Simulation summary

Within RPBE on rescaled r2SCAN geometries, a free-standing 0.8 nm thick (100) film of CuAl2 (I4/mcm) (8 atomic layers, both faces Al-terminated and cut 1.09 Å above the next Al layer, with 3.5 N atoms/nm² adsorbed in an ordered layer on the top face, 300 K, current along [001]) (remark: not checked against measurements; partly reconstructed from the ideal cut) is found to have a width-normalized ballistic conductance at ΔE_F = -0.2 eV of 4.92 G₀/nm, a width-normalized ballistic conductance at ΔE_F = -0.1 eV of 5.37 G₀/nm, a width-normalized ballistic conductance at ΔE_F = +0.1 eV of 4.75 G₀/nm and a width-normalized ballistic conductance at ΔE_F = +0.2 eV of 4.57 G₀/nm.
The recoil ejection of InCl from the surface of OH-bearing amorphous InGaZnO4 in reconstructed form, with OH exchanged for Cl at 3.4 per nm² (14.02 eV of recoil energy imparted along the outward normal to the entire InCl moiety, attached via 4 In–O bonds with its In lying 1.89 Å beneath the topmost atom, 1.16 nm² simulation cell, 0 K, single run) was studied in r2SCAN molecular dynamics (remark: a learned potential made the glass), where its potential energy change at 122.8 fs equals 9.54 eV, its potential energy change at 157.3 fs equals 9.85 eV and its potential energy change at 196.3 fs equals 9.93 eV.
The recoil ejection of H from the surface of initially bare β-Si3N4(10-10), then modified (added HF: 0.8 per nm²) (kick along the outward normal to the H atom, which has 1 H-N bond to the surface and lies 1.33 Å below the highest atom, 1.32 nm² cell at 0 K) was studied in DFT (r2SCAN), where its H–N bond length to the surface before the recoil equals 1.02 Å, its Bader effective charge of the struck hydrogen atom before momentum transfer equals 0.49 e and its average net atomic charge (Bader) per N atom bonded to it before the recoil is applied equals -2.00 e.
Within rev-vdW-DF2, the band of the antisymmetric N-C stretch of CH3 bonded to N (one mode per cell) at the reacting site after the step SiMe3(NMe2) → SiMe3* + NMe2* on p(2×2) buckled-dimer reconstruction of clean Ge(100) (1.3 nm² supercell) (remark: the product may have lower forms) is found to have a d_avg of the bonds involved in the stretching mode of 1.454 Å.
Within HISS, iron at the magnesium position in cubic MgO (No. 225) (net magnetization 4 μB (q = +2), 5 μB (q = +1)) is found to have a configuration coordinate displacement ΔQ for the +2/+1 transition of 1.61 amu^½ Å and a maximum atomic displacement between charge states +2 and +1 of 0.16 Å.
Within rev-vdW-DF2, the reaction Ru(Me-amd)(CO)* → Ru(CO)* + Me-amd* on Ru(10-15) precovered with 11.8 O per nm² (1.35 nm² cell, Me-amd: N,N'-dimethylacetamidinate) (remark: this method puts whole depositions too far uphill; the layer rearranges into a higher form than its reference, and a lower one may exist; the search may have missed a lower arrangement of the layer) is found to have a Δ_rE for separately adsorbed species of -1.51 eV.
W diffusion along the coincidence interface of Ru(0001) with bcc Ta(110) (domain matching at 6:5 surface unit cells, 19.5° twist, Ta carrying strains of 0.2% and -1.8%) was studied in RPBE (remark: the same calculation in r2SCAN missed its lab check; an idealized interface), where its energy of W in the substitutional position above its ground-state configuration there equals 0.00 eV.
GeH(OH)2-GeH3 + F⁻ + NH4⁺ in water, Ge-Ge bond cleavage (cluster model of germanium) (with 3 extra waters treated explicitly, 1 mol L⁻¹ preassembled etchant, direct pathway involving no adduct) was studied in ωB97M-V/SMD//B3LYP-D4 (remark: this method missed its lab check; the change with temperature is unreliable; ωB97M-V's barriers for Ge and SiGe are far above those from measured etch rates), where its ΔG‡ at 80 °C (maximum rise in G from the reactants or any prior minimum) equals 136.1 kJ mol⁻¹ and its log10 of the per-bond transition state theory rate in s⁻¹ at 80 °C with 1 M preformed etchant complex equals -7.3.
Hf(CH3O)(MeCp)2(CH2) adsorbed on Hf/N-terminated HfN(100) was studied in optB88-vdW//rev-vdW-DF2 (remark: the same calculation in rev-vdW-DF2 missed its lab check), where its formation energy w.r.t. Hf(s) + CH4(g) + H2O(g) + H2(g) equals 8.89 eV.
A C atom (in CH3In; bonded to 3 H and In) of reacted InMe3 (split into CH3In (on Ge and Si), CH3 (on Ge) and CH3 (on Si)) on bare Si0.5Ge0.5(100), with buckled dimers (p(2×2)) (coverage 0.82 per nm²) was studied in HSE06 ΔSCF on r2SCAN+rVV10 geometries (remark: not checked against measurements; one random arrangement of the alloy; other products may be lower), where its ΔE_B(C 1s) relative to gas-phase TMIn (C bound to 3 H and In) equals -0.89 eV.
Within HSE06 at r2SCAN's lattice, sulfur at the arsenic position next to antisite arsenic on the gallium sublattice in cubic GaAs (charge +1, C3v symmetry, local vibrational mode: the only one, 2-fold degenerate) is found to have a harmonic vibrational frequency (64-site supercell, single k-point) of 318 cm^-1.
the reaction Al(MeCp)(CH3)2* → Al(CH3)2* + (MeCp)* on Al-terminated D023-ZrAl3(110) was studied in harmonic transition-state theory on rev-vdW-DF2 (remark: this method missed its lab check on barriers; no saddle, as the path falls straight to the products), where its log10 k_fwd (s⁻¹) at 200 °C equals 11.6, its log10 k_fwd (s⁻¹) at 300 °C equals 11.8, its log10 k_fwd (s⁻¹) at 400 °C equals 11.9, its log10(k_rev/s⁻¹) at 300 °C, per site at unit coverages equals 8.3 and its log10 of the reaction probability per gas-surface collision at 300 °C equals 0.0.